* amorphous aluminum lanthanum titanium oxide (La/(Al+La+Ti) = 0.31, Ti/(Al+La+Ti) = 0.19): r²SCAN+rVV10 (remark: a learned potential made the glass) ρ 4.405 g cm⁻³, Young's modulus of elasticity 102 GPa, average number of nearest neighbors per cation 5.45, mean bond length ⟨d⟩ 2.120 Å, E_form -3.43 eV atom⁻¹
* amorphous Hf57Nb23Ti20 oxide: r2SCAN meta-GGA (remark: a learned potential made the glass) static k value 21.3
* amorphous ITZO (Sn:Zn:In = 52:43:5): r²SCAN with HSE06's shift (remark: a learned potential made the glass) n (λ = 633 nm) 2.072
* amorphous Ge–Te–S (38 at.% Ge, 46 at.% Te and 16 at.% S): r2SCAN meta-GGA (remark: a learned potential made the glass) static k value 18.7
* amorphous Si93Zr7 oxynitride with 87% N: r2SCAN meta-GGA (remark: a learned potential made the glass) static k value 8.71
* amorphous Hf58La33Y9 oxide: r²SCAN+rVV10 (remark: a learned potential made the glass) ρ 7.906 g cm⁻³, Young's modulus of elasticity 115 GPa, average number of nearest neighbors per cation 6.53, mean bond length ⟨d⟩ 2.261 Å, E_form -3.77 eV atom⁻¹
* amorphous Ti–Zr–Ni (47 at.% Ti, 27 at.% Zr and 26 at.% Ni): r2SCAN meta-GGA (remark: a learned potential made the glass) ρ 6.103 g cm⁻³, ⟨CN⟩ 12.3, mean bond length ⟨d⟩ 2.887 Å, E_form -0.107 eV atom⁻¹
* amorphous Ge–Se–S (48 at.% Ge, 32 at.% Se and 20 at.% S): r²SCAN+rVV10 (remark: a learned potential made the glass) ρ 4.325 g cm⁻³, Young's modulus of elasticity 29.8 GPa, ⟨CN⟩ 2.94, mean bond length ⟨d⟩ 2.446 Å, E_form -0.148 eV atom⁻¹
* amorphous Ge–Si–Te (33 at.% Ge, 34 at.% Si and 33 at.% Te): r²SCAN with HSE06's shift (remark: a learned potential made the glass) n (λ = 1550 nm) 4.220
* amorphous zinc gallium hafnium oxide (Ga/(Zn+Ga+Hf) = 0.22, Hf/(Zn+Ga+Hf) = 0.16): r2SCAN meta-GGA (remark: a learned potential made the glass) static k value 13.7
* amorphous SiCN (atomic ratio Si:C:N = 45:9:46, ρ = 3.097 g/cm³): r²SCAN+rVV10 (remark: a learned potential made the glass) Young's modulus of elasticity 300 GPa, mean bond length ⟨d⟩ 1.793 Å, E_form -0.833 eV atom⁻¹, pressure P -3.7 GPa
* amorphous tin tungsten zinc oxide (W/(Sn+W+Zn) = 0.14, Zn/(Sn+W+Zn) = 0.1): r2SCAN meta-GGA (remark: a learned potential made the glass) static k value 14.1
* amorphous Fe–Al–B (60 at.% Fe, 18 at.% Al and 22 at.% B): r2SCAN meta-GGA (remark: a learned potential made the glass) ρ 6.285 g cm⁻³, ⟨CN⟩ 12.0, mean bond length ⟨d⟩ 2.474 Å, E_form -0.0528 eV atom⁻¹
* amorphous Ge–P–Te–Se (44 at.% Ge, 14 at.% P, 24 at.% Te and 18 at.% Se): r²SCAN+rVV10 (remark: a learned potential made the glass) ρ 4.869 g cm⁻³, Young's modulus of elasticity 30.4 GPa, ⟨CN⟩ 3.03, mean bond length ⟨d⟩ 2.527 Å, E_form 0.0221 eV atom⁻¹
* amorphous Ge–As–Se (11 at.% Ge, 23 at.% As and 66 at.% Se): r²SCAN with HSE06's shift (remark: a learned potential made the glass; this method failed a lab check: Tauc gap, between like materials) calculated Tauc-plot optical bandgap 1.59 eV
* amorphous Ge–Si–As–S (7 at.% Ge, 12 at.% Si, 18 at.% As and 63 at.% S): HSE06 hybrid DFT (remark: a learned potential made the glass) calculated band gap excluding tail states 3.06 eV
* amorphous SiLaAlON (33.7 at.% Si, 4.1 at.% La, 2.8 at.% Al, 22.6 at.% O and 36.8 at.% N): r2SCAN meta-GGA (remark: a learned potential made the glass) static k value 9.75
* amorphous Si20Ge18Te62: r2SCAN meta-GGA (remark: a learned potential made the glass) static k value 15.7
* amorphous lead tellurium oxide (Pb/(Pb+Te) = 0.1): r²SCAN with HSE06's shift (remark: a learned potential made the glass) calculated Tauc-plot optical bandgap 3.56 eV, n (λ = 633 nm) 2.217
* amorphous aluminum strontium zinc oxide (Sr/(Al+Sr+Zn) = 0.17, Zn/(Al+Sr+Zn) = 0.11): r²SCAN+rVV10 (remark: a learned potential made the glass) ρ 3.609 g cm⁻³, Young's modulus of elasticity 111 GPa, average number of nearest neighbors per cation 4.79, mean bond length ⟨d⟩ 2.007 Å, E_form -3.09 eV atom⁻¹
* amorphous Al52Y33Hf15 oxide: r2SCAN meta-GGA (remark: a learned potential made the glass) static k value 11.8
* amorphous Sn–Si–Se–S (8 at.% Sn, 16 at.% Si, 55 at.% Se and 21 at.% S): r2SCAN meta-GGA (remark: a learned potential made the glass) static k value 7.24
* amorphous gallium silicon zinc oxide (Si/(Ga+Si+Zn) = 0.3, Zn/(Ga+Si+Zn) = 0.26): r²SCAN with HSE06's shift (remark: a learned potential made the glass) n (λ = 633 nm) 1.719
* amorphous Fe–Co–P (61 at.% Fe, 18 at.% Co and 21 at.% P): r2SCAN meta-GGA (remark: a learned potential made the glass) ρ 7.312 g cm⁻³, ⟨CN⟩ 12.2, mean bond length ⟨d⟩ 2.545 Å, E_form -0.127 eV atom⁻¹
* amorphous hafnium silicon aluminum titanium oxide (Si/(Hf+Si+Al+Ti) = 0.23, Al/(Hf+Si+Al+Ti) = 0.08, Ti/(Hf+Si+Al+Ti) = 0.05): r²SCAN with HSE06's shift (remark: a learned potential made the glass) calculated Tauc-plot optical bandgap 4.93 eV, n (λ = 633 nm) 1.933
* amorphous aluminum zinc boron barium oxide (Zn/(Al+Zn+B+Ba) = 0.12, B/(Al+Zn+B+Ba) = 0.11, Ba/(Al+Zn+B+Ba) = 0.05): r²SCAN+rVV10 (remark: a learned potential made the glass) ρ 3.469 g cm⁻³, Young's modulus of elasticity 118 GPa, average number of nearest neighbors per cation 4.50, mean bond length ⟨d⟩ 1.890 Å, E_form -2.98 eV atom⁻¹
* amorphous lanthanum hafnium zirconium oxide (Hf/(La+Hf+Zr) = 0.11, Zr/(La+Hf+Zr) = 0.05): r²SCAN+rVV10 (remark: a learned potential made the glass) ρ 6.588 g cm⁻³, Young's modulus of elasticity 85.9 GPa, average number of nearest neighbors per cation 6.46, mean bond length ⟨d⟩ 2.411 Å, E_form -3.70 eV atom⁻¹
* amorphous hafnium tantalum oxide (Ta/(Hf+Ta) = 0.06): r²SCAN+rVV10 (remark: a learned potential made the glass) ρ 9.381 g cm⁻³, Young's modulus of elasticity 142 GPa, average number of nearest neighbors per cation 6.34, mean bond length ⟨d⟩ 2.096 Å, E_form -3.68 eV atom⁻¹
* amorphous titanium bismuth tantalum aluminum oxide (Bi/(Ti+Bi+Ta+Al) = 0.18, Ta/(Ti+Bi+Ta+Al) = 0.11, Al/(Ti+Bi+Ta+Al) = 0.1): r²SCAN+rVV10 (remark: a learned potential made the glass) ρ 5.478 g cm⁻³, Young's modulus of elasticity 95.1 GPa, average number of nearest neighbors per cation 5.56, mean bond length ⟨d⟩ 2.013 Å, E_form -2.95 eV atom⁻¹
* amorphous Ge–Sb–Se (15 at.% Ge, 54 at.% Sb and 31 at.% Se): r²SCAN+rVV10 (remark: a learned potential made the glass) ρ 5.590 g cm⁻³, Young's modulus of elasticity 29.9 GPa, ⟨CN⟩ 2.94, mean bond length ⟨d⟩ 2.712 Å, E_form -0.0136 eV atom⁻¹
* amorphous Si49Al29B22 oxide: r²SCAN with HSE06's shift (remark: a learned potential made the glass) calculated Tauc-plot optical bandgap 6.95 eV, n (λ = 633 nm) 1.486
* amorphous GeAsSe (atomic ratio Ge:As:Se = 20:40:40): r2SCAN meta-GGA (remark: a learned potential made the glass) static k value 11.7